* interstitial H in non-crystalline In-Ta oxide of metal ratio In:Ta = 5:1: DFT-r2SCAN (remark: a learned potential made the glass; probably too shallow; leaves out levels buried in the valence band) site-to-site standard deviation of the filled Kohn-Sham H level, q = -1 0.19 eV